DFT results

Within r2SCAN, orthorhombic Ni₅Cu₂Au₂ (Immm, #71) (remark: doubtful: it includes the strain energy of another functional's geometry) is found to have a Ni₅Cu₄–Ni₅Au₄ mixing energy (I4/mmm endmembers as reference) of -6.638 meV/atom.